Calculated properties

1. CuSn3O4 (Fmm2): PBE+D3(BJ) (remark: doubtful) electron effective mass 0.94 m_e
2. Zn5MgO6 (Cm), under biaxial strain of -1.5% in the (001) plane: DFT (PBE) electron effective mass 0.19 m_e
3. defect chalcopyrite Al2HgS4, 2 GPa: DFT (PBEsol) electron effective mass 0.25 m_e
4. cubic ZrO2 (Fm-3m): PBE+rVV10L electron effective mass 0.81 m_e
5. GeSi5C6 (P3m1): DFT (PBEsol) electron effective mass 0.46 m_e
6. CrWO6 (P21/m): DFT-LDA electron effective mass 1.12 m_e
7. HfGeZrTiO8 (I-4), under biaxial strain of +2.4% in the (001) plane: DFT (r2SCAN) electron effective mass 2.72 m_e
8. GaAl6P7 (Cm), -1% biaxial strain in the (010) plane: DFT (PBEsol) electron effective mass 0.32 m_e
9. Ga4Se3S (P3m1), [1-100] axis strained by +2%, remaining dimensions unchanged: PBE+D3(BJ) electron effective mass 0.12 m_e
10. Al4P2AsSb (Pmm2): DFT (PBE) electron effective mass 0.28 m_e
11. MoSeS (C2/m): DFT-LDA (remark: doubtful) electron effective mass 0.60 m_e
12. Ruddlesden-Popper Sr2SnO4 (I4/mmm), +2% biaxial strain in the (001) plane: WC electron effective mass 0.35 m_e
13. AlInSb2 (R3m), under biaxial strain of -0.75% in the (0001) plane: DFT (PBE) electron effective mass 0.04 m_e
14. Ti3SrBa2O9 (Cmmm), under uniaxial strain of +1.2% in the [100] direction: AM05 electron effective mass 0.56 m_e
15. high quartz (SiO2): DFT (r2SCAN) electron effective mass 0.52 m_e [experiment: SiO2 (amorphous): electron mass 0.5 m_e (film, tunnelling effective mass, thermally grown thin oxide, Fowler-Nordheim tunnelling)]
16. Cs2SnBrClI4 (I4mm): DFT (r2SCAN) electron effective mass 0.34 m_e
17. TaScO4 (I-4m2): AM05 electron effective mass 0.46 m_e
18. MgGeO3 (P4mm): DFT-LDA electron effective mass 0.24 m_e
19. InS, 2D slab, uniaxial strain εyy = -1.5%, y in-plane and ⊥ shortest lattice vector: TPSS electron effective mass 0.26 m_e
20. SnZn3MgO6 (R3m), [1-100] axis strained by +1%, remaining dimensions unchanged: DFT (PBE) (remark: doubtful: the gap is so narrow that the bands may be inverted) electron effective mass 0.12 m_e
21. WCu2S2Se2, 2D slab, -1.6% in-plane biaxial strain: PW91 (remark: doubtful) electron effective mass 1.12 m_e
22. GaY2N3 (P3m1), in the In2GaN3 lattice: AM05 electron effective mass 0.32 m_e
23. W3MoS8 (P-6m2): PBE+D3(BJ) electron effective mass 0.56 m_e
24. Sc5In2N7 (C2/m): DFT (PBE) electron effective mass 0.41 m_e